trigonal Mg3Cd2ZnTe6 (magnesium cadmium zinc telluride) [P3m1] | r2SCAN | volume: 33.3 Å³/atom
tetragonal intermetallic NbAlMo6 [P4/mmm], +3% biaxial strain in the (001) plane | PET-OMat-S (machine-learned potential) | volume: 16.4 Å³/atom